We ran SevenNet-l3i5 (machine-learned potential) on Au3Ag3Sn2 (space group P-6m2) and found that its volume is 19.7 Å³ per atom.
We ran HSE06 on cubic BaMoO3 (under uniaxial strain of -2% in the [111] direction) and found that its volume is 12.9 Å³ per atom.